Calculated properties

formula & symmetry & functional & remark & net spin moment [μ_B/atom] & measured \\
\hline
BaScCo$_{3}$ & No. 160 & r2SCAN meta-GGA & - & 0.72 & - \\
MgZnS2 & P21/c & r²SCAN+rVV10 & - & 0.00 & - \\
Fe$_{3}$Ge & No. 59 & r2SCAN meta-GGA & - & 1.96 & Fe3Ge (ε (hexagonal), P63/mmc): saturation moment per atom = 1.65 μB \\
AlRuO3 & I4/mmm & r2SCAN meta-GGA & - & 0.00 & - \\
CuPdTe3 & P4/nmm & r²SCAN+rVV10 & - & 0.00 & - \\
Sn$_{3}$As$_{8}$ & No. 199 & r2SCAN meta-GGA & - & 0.00 & - \\
MgAl$_{3}$O & No. 129 & r2SCAN meta-GGA & - & 0.00 & - \\
LaCoB4 & Pbam & r2SCAN meta-GGA & the magnetic order is undecided & 0.17 & - \\
BaCo$_{2}$GeO$_{6}$ & No. 57 & r²SCAN+U & - & 0.00 & - \\
LiLa3HfTiO9 & P-1 & r2SCAN meta-GGA & - & 0.00 & - \\
ZrPt$_{4}$Al & No. 139 & r2SCAN meta-GGA & - & 0.00 & - \\
SrTeF$_{6}$ & No. 148 & r2SCAN meta-GGA & - & 0.00 & - \\